We ran TASK on Ga_As near the Al₂O₃/As-terminated GaAs(001) interface (9.4 Å into the GaAs from interface 2, the lower As-terminated (001) face of GaAs against Al2O3, at a site bonded to 4 Ga) (remark: one site in one model; not converged with the cell's size; the same calculation in HSE06 missed its lab check) and found that its disproportionation energy U_eff for 2 D^q → D^(q+1) + D^(q−1), q = +1 is 0.30 eV, its disproportionation energy U_eff for 2 D^q → D^(q+1) + D^(q−1), q = 0 is 0.38 eV and its disproportionation energy U_eff for 2 D^q → D^(q+1) + D^(q−1), q = -1 is 0.40 eV. When a Si vacancy near the interface of HfSiO4 on Si(001) (8.6 Å into the Si from interface 1, the upper (001) face of Si against HfSiO4, at a site bonded to 4 Si) is calculated with HSE06 (remark: one site in one model; the defect moves or rebonds away from this site; not converged with the cell's size; this method missed its lab check), the disproportionation energy U_eff for 2 D^q → D^(q+1) + D^(q−1), q = 0 is 0.53 eV and the disproportionation energy U_eff for 2 D^q → D^(q+1) + D^(q−1), q = -1 is 0.37 eV. We ran HSE06 on C in place of Si close to the boundary between the SiO₂ film and the 4H-SiC(11̄00) substrate (depth 1.3 Å on the 4H-SiC side of interface 2, 3C+1O coordination) (remark: one site in one model; this method missed its lab check) and found that its disproportionation energy U_eff for 2 D^q → D^(q+1) + D^(q−1), q = 0 is 4.33 eV and its disproportionation energy U_eff for 2 D^q → D^(q+1) + D^(q−1), q = -1 is -0.59 eV. When Si on Hf's site near the interface of monoclinic HfO2(001) on amorphous SiO2 (m-HfO₂, 0.4 Å from interface 2, 7×O coordination) is calculated with HSE06 (remark: one site in one model; includes a wider rearrangement of the stack; involves a charge at which the stack's own anions bond to each other; this method missed its lab check), the disproportionation energy U_eff for 2 D^q → D^(q+1) + D^(q−1), q = +1 is -0.62 eV.